DFT results

[transition-state theory on optB88-vdW//r²SCAN+rVV10] bare Co(0001) slab, reaction Hf(NMe2)4 → Hf(NMe2)3* + NMe2* (Hf(NMe2)4 = tetrakis(dimethylamido)hafnium) at a full inhibitor layer of butylphosphonic acid (bound by BuPO3H2 → PC4H10O3* + ½ H2; 5.4 per nm²), less one molecule per cell,, A = 1.47 nm², P = 10 Pa (remark: not checked against measurements; a structure isn't fully relaxed; from a constrained structure, not a true saddle; the final products' energy is unknown; the inhibitors move aside, over an unknown barrier; with estimated vibrations): log10 of the site-normalised net rate (s⁻¹) at 150 °C, parallel reactions not considered = -60.2, log10 of the site-normalised net rate (s⁻¹) at 250 °C, parallel reactions not considered = -49.8, log10 of the site-normalised net rate (s⁻¹) at 350 °C, parallel reactions not considered = -42.6
[transition-state theory on rev-vdW-DF2//r²SCAN+rVV10] bare Ru(0001) slab, reaction [C4H7O]* + HfI4 → I* + [C4H7O]HfI3* at a full inhibitor layer of butanal (bound by butanal → C4H7O* + ½ H2; 3.8 per nm²), A = 1.57 nm², P = 10 Pa (remark: not checked against measurements; from a constrained structure, not a true saddle; the top may be a constrained point on the way into the layer; with estimated vibrations): Arrhenius activation energy for reaction from the adsorbed state (250 °C) = 0.39 eV, log10 of the backward rate constant (s⁻¹) at 250 °C = 0.0, log10 of the site-normalized forward reaction rate in s⁻¹ at 250 °C, treating the reaction as irreversible = -1.1
[transition-state theory on rev-vdW-DF2//r²SCAN+rVV10] bare W(110) slab, reaction C6H6N* + H2O → aniline + OH* at a full inhibitor layer of aniline (bound by aniline → C6H6N* + ½ H2; 2.7 per nm²), A = 1.48 nm², P = 10 Pa (remark: r2SCAN+rVV10 missed its lab check on layers' densities and losses): Arrhenius activation energy for reaction from the adsorbed state (250 °C) = 0.36 eV, log10 of the forward rate constant from the adsorbed state (s⁻¹) at 250 °C = 7.6, log10 of the backward rate constant (s⁻¹) at 250 °C = 5.4, EA (Arrhenius) for volatile product desorption at 250 °C = 2.30 eV, log10 of the rate coefficient for desorption of the gaseous product in s⁻¹ at 250 °C = -2.3, log10 of the reaction probability per impingement at T = 250 °C = -12.9
[r²SCAN+rVV10] TiN(111) terminated by a full O overlayer where the next N plane would sit, with one H per three O, tricarbonyl(2,3-dimethylbutadiene)ruthenium adsorbed, 0.93 nm² of surface per supercell (remark: not checked against measurements): adsorption energy for molecular (undissociated) adsorption, negative if favorable = -0.85 eV
[transition-state theory on ωB97M-V//r²SCAN+rVV10] a-SiO₂ with a surface OH coverage of 4.1 per nm², reaction O-H* + Ir(MeCp)(chd) → O-Ir(chd)* + MeCpH (Ir(MeCp)(chd) = (1,3-cyclohexadiene)(methylcyclopentadienyl)iridium) at a full inhibitor layer of (dimethylamino)trimethylsilane (bound by SiMe3(NMe2) + H* → SiC3H9* + C2H7N; 2.8 per nm²), A = 1.45 nm², P = 10 Pa (remark: not checked against measurements; from a constrained structure, not a true saddle; one patch of a glass that a learned potential made; the final products' energy is unknown; the slab has a lower form; with estimated vibrations): log10 of the site-normalised net rate (s⁻¹) at 150 °C, parallel reactions not considered = -39.6, log10 of the site-normalised net rate (s⁻¹) at 250 °C, parallel reactions not considered = -32.2, log10 of the site-normalised net rate (s⁻¹) at 350 °C, parallel reactions not considered = -27.2
[rev-vdW-DF2//r²SCAN+rVV10] amorphous Si3N4 with 4.3 NH2 and 4.3 NH per nm², reaction N-H* + HfCp(NMe2)3 → N-Hf(NMe2)3* + CpH (HfCp(NMe2)3 = (cyclopentadienyl)tris(dimethylamido)hafnium), 1.16 nm² cell (remark: r2SCAN+rVV10 missed its lab check on barriers; crowded by its periodic images; its edge-sharing tetrahedra may be unusually reactive; one patch of a glass that a learned potential made; the slab has a lower form): ETS relative to the separated reactants = 0.31 eV
[r²SCAN+rVV10] bare Cu(111) slab, reaction C8H20NSi* → CH2* + C7H18NSi* at a full inhibitor layer of butyl(dimethylamino)dimethylsilane (bound by SiMe2(nBu)(NMe2) → SiC8H20N* + ½ H2; 1.3 per nm²), 1.48 nm² of surface per supercell (remark: an unconfirmed saddle; other bonds change too; the saddle may be that of another motion): Si–C separation at the saddle point for the bond that breaks = 3.07 Å, lower limit of the transition-state imaginary frequency = 40 cm-1
[transition-state theory on HSE06-D3(BJ)//r²SCAN+rVV10] a-InGaZnO₄ with a surface OH coverage of 6.9 per nm², reaction O-H* + RuCp2 → O-Ru(C5H5)* + CpH (RuCp2 = bis(cyclopentadienyl)ruthenium), A = 1.16 nm², P = 10 Pa (remark: r2SCAN+rVV10 missed its lab check on sticking probabilities; one patch of a glass that a learned potential made; the slab has a lower form; with estimated vibrations): log10 of the forward rate constant from the adsorbed state (s⁻¹) at 250 °C = -8.3
[transition-state theory on optB88-vdW//r²SCAN+rVV10] H-capped germanium (100)-(2×1) surface, one H on each atom of the dimers, SiCl4 adsorbed, A = 1.28 nm², P = 10 Pa (remark: not checked against measurements): log10 of the equilibrium fractional coverage of the molecular (non-dissociated) precursor state at 250 °C, ignoring its reactions = -8.3
[transition-state theory on HSE06-D3(BJ)//r²SCAN+rVV10] non-crystalline HfO₂ with 6.7 OH nm⁻², on which O-H* + WF₆ → O-WF₅* + HF has taken place, reaction WF5* + H2 → WHF4* + HF, A = 1.19 nm², P = 10 Pa (remark: not checked against measurements; one patch of a glass that a learned potential made; the precursor's own reaction is doubtful): Arrhenius activation energy for reaction from the adsorbed state (250 °C) = 1.67 eV, log10 of the forward rate constant from the adsorbed state (s⁻¹) at 250 °C = -5.6, log10 of the backward rate constant (s⁻¹) at 250 °C = 1.4, log10 of the reaction probability per impingement at T = 250 °C = -18.6
[transition-state theory on optB88-vdW//r²SCAN+rVV10] amorphous Al2O3 with 7.2 OH per nm², H2O adsorbed on a full inhibitor layer of acetylacetone (enol) (bound by Hacac + OH* → C5H7O2* + H2O; 3.6 per nm²), 1.11 nm² cell (remark: r2SCAN+rVV10 missed its lab check on layers' densities and losses; one patch of a glass that a learned potential made; the slab has a lower form): Arrhenius activation energy of molecular desorption at 250 °C = 0.78 eV, log10(k_des/s⁻¹) for molecular desorption at 150 °C = 6.9, log10(k_des/s⁻¹) for molecular desorption at 250 °C = 8.7, log10(k_des/s⁻¹) for molecular desorption at 350 °C = 9.9, log10(k_des/s⁻¹) for molecular desorption at 450 °C = 10.7
[optB88-vdW//r²SCAN+rVV10] native oxide of molybdenum, modeled as amorphous MoO₃ with 4.1 OH per nm², reaction O-H* + RuCp2 → O-Ru(C5H5)* + CpH (RuCp2 = bis(cyclopentadienyl)ruthenium), 1.46 nm² of surface per supercell (remark: r2SCAN+rVV10 missed its lab check on barriers; a structure isn't fully relaxed; an electron probably moves on adsorption; from a constrained structure, not a true saddle; its electronic state is in doubt; one patch of a glass that a learned potential made; the adsorbed molecule is an ion): activation energy from the adsorbed state = 1.93 eV
[transition-state theory on HSE06-D3(BJ)//r²SCAN+rVV10] OH/H-terminated Si₀.₅Ge₀.₅(100) (Si-OH and Ge-H on every dimer, alternating from side to side along the row), reaction Ge-H* + MoCl5 → Ge-MoCl4* + HCl at a full inhibitor layer of (dimethylamino)trimethylsilane (bound by SiMe3(NMe2) + H* → SiC3H9* + C2H7N; 3.3 per nm²), A = 1.22 nm², P = 10 Pa (remark: not checked against measurements; an electron may have moved between the precursor and the surface; from a constrained structure, not a true saddle; its electronic state is in doubt; one random arrangement of the alloy; with estimated vibrations): log10 of the forward rate constant from the adsorbed state (s⁻¹) at 400 °C = -14.8
[optB88-vdW//r²SCAN+rVV10] bare WC(0001), ending in W, reaction HfCp(NMe2)3 → Hf(C5H5)(NMe2)2* + NMe2* (HfCp(NMe2)3 = (cyclopentadienyl)tris(dimethylamido)hafnium), 0.88 nm² cell (remark: not checked against measurements): adsorbed-product state energy with respect to the isolated reactants = -2.34 eV
[transition-state theory on r²SCAN+rVV10] Si(100)-(2×1), with one H on each dimer atom, reaction SnCl4 → SnCl3* + Cl*, 1.18 nm² cell, gas at 10 Pa (remark: this method missed its lab check on sticking probabilities; an approximate top, which may be no true saddle; the product can fall back, so it assumes a further step that takes 1 s; with estimated vibrations): log10 of the site-normalised net rate (s⁻¹) at 150 °C, parallel reactions not considered = -11.7, log10 of the site-normalised net rate (s⁻¹) at 250 °C, parallel reactions not considered = -9.3, log10 of the site-normalised net rate (s⁻¹) at 350 °C, parallel reactions not considered = -7.7, log10 of the site-normalised net rate (s⁻¹) at 450 °C, parallel reactions not considered = -7.2
[transition-state theory on r²SCAN+rVV10] amorphous RuO₂ film on Ru(0001) bearing 3.8 OH/nm² (model of the native oxide on Ru), reaction Ru(chd)(CO)3 → C9H7O3Ru* + H* (by C-H scission; Ru(chd)(CO)3 = tricarbonyl(1,3-cyclohexadiene)ruthenium), A = 1.57 nm², P = 10 Pa (remark: this method missed its lab check on sticking probabilities; a lower, reacted state exists; one patch of a glass that a learned potential made; with estimated vibrations): log₁₀ of the Arrhenius prefactor for the surface reaction starting from the adsorbed state, in s⁻¹, at 250 °C = 11.7, log10 of the forward rate constant from the adsorbed state (s⁻¹) at 250 °C = 1.4